DFT results

[r2SCAN+rVV10] FrTlS4 [P1]: Tl 6s PDOS per atom integrated over occupied states = 1.9, band center ε_6s − E_VBM of occupied Tl states = -4.62 eV, Tl 6p PDOS per atom integrated over occupied states = 1.0, S 3p PDOS per atom integrated over occupied states = 4.4, band center ε_3p − E_VBM of occupied S states = -3.18 eV
[r2SCAN meta-GGA] TaVFe [Imma, orthorhombic] (remark: metallic, and in good metals electrons carry most of the heat): bulk/shear modulus ratio = 2.18, longitudinal speed of sound = 5.30 km s⁻¹, transverse speed of sound = 2.83 km s⁻¹, average sound speed v_avg = 3.16 km s⁻¹, Debye temperature = 389 K, κph,min = 1.0 W/mK
[r2SCAN meta-GGA] Ca2Cu4GeAs3 [P-4m2, tetragonal]: elastic modulus c11 = 133 GPa, elastic modulus c12 = 59.9 GPa, elastic modulus c13 = 64.3 GPa, elastic modulus c33 = 150 GPa, elastic modulus c44 = 26.0 GPa, elastic modulus c66 = 37.6 GPa
[r2SCAN meta-GGA] SrMg9Ga2 [I4_1/amd, tetragonal]: spectral width of the indefinite-permittivity range = 0.00 eV, ⟨ε2^inter⟩ (800–2500 nm) = 66
[r2SCAN meta-GGA] ZnIrF6 [R-3, rhombohedral]: m(Ir) = 0.52 μ_B, m(F) = 0.04 μ_B
[r2SCAN+rVV10] TiV3Se8 [R-3m]: maximum ρλ over the transport axes = 436 ×10⁻¹⁶ Ω m², spin polarization P of the electric current = -33 %
[r2SCAN+rVV10] monoclinic Cr5Te8 [C2/m]: Cr 3d PDOS per atom integrated over occupied states = 4.9, barycentre of the filled part of the Cr 3d band referenced to the Fermi energy = -2.06 eV, Te 5s PDOS per atom integrated over occupied states = 1.8, barycentre of the filled part of the Te 5s band referenced to the Fermi energy = -11.13 eV, Te 5p PDOS per atom integrated over occupied states = 4.4, barycentre of the filled part of the Te 5p band referenced to the Fermi energy = -2.75 eV
[r2SCAN meta-GGA] FeCoSn2 [P2/m, monoclinic]: average partial charge on iron by Bader partitioning = 0.08 e, average partial charge on cobalt by Bader partitioning = -0.31 e, average partial charge on tin by Bader partitioning = 0.12 e
[r2SCAN meta-GGA] TiRhP [P-62m, hexagonal]: lightness (L*) = 75, redness (a*) = -1, b* (CIELAB color) = 1, chroma in the CIE L*a*b* colour space = 2
[r2SCAN+rVV10] YMnInTe3 [P21/m]: E_f = -0.93 eV atom⁻¹
[r2SCAN meta-GGA] Ba2Ag4InGe3 [P-4m2]: ωp = 4.40 eV, root mean square (RMS) electron velocity on the Fermi surface = 6.18 ×10⁵ m/s, interconnect figure of merit ρλ = 16.3 ×10⁻¹⁶ Ω m², minimum plasma frequency = 3.47 eV, largest principal value of ωp = 4.79 eV, best-axis ρλ = 13.8 ×10⁻¹⁶ Ω m²
[r2SCAN + SOC] K4SI2 [I4/mmm, tetragonal]: VB spin splitting = 0.00 meV, linear-in-k valence-band spin-splitting parameter = 0.00 eV Å, spin-orbit-induced spin splitting in the conduction band = 0.00 meV, k-linear conduction-band spin-splitting coefficient = 0.00 eV Å
[r2SCAN meta-GGA] FeRh5Ga6 [Immm, orthorhombic]: Fe 3d PDOS per atom integrated over occupied states = 7.0, barycentre of the filled part of the Fe 3d band referenced to the Fermi energy = -1.72 eV, Rh 4d PDOS per atom integrated over occupied states = 8.4, barycentre of the filled part of the Rh 4d band referenced to the Fermi energy = -3.06 eV, Ga 4s PDOS per atom integrated over occupied states = 1.0, barycentre of the filled part of the Ga 4s band referenced to the Fermi energy = -8.04 eV
[r2SCAN meta-GGA] Y3Ru4Si12 [Cmce]: Y 4d PDOS per atom integrated over occupied states = 2.2, barycentre of the filled part of the Y 4d band referenced to the Fermi energy = -3.69 eV, Ru 4d PDOS per atom integrated over occupied states = 7.6, barycentre of the filled part of the Ru 4d band referenced to the Fermi energy = -3.29 eV, Si 3p PDOS per atom integrated over occupied states = 2.7, barycentre of the filled part of the Si 3p band referenced to the Fermi energy = -4.60 eV
[r2SCAN meta-GGA] TaNb4Ga3 [I4/mcm, tetragonal]: mean atomic volume = 16.8 A^3/atom
[r2SCAN+U] Na3VSiO4(BO3) [P2_1/m, monoclinic]: E_f = -2.55 eV atom⁻¹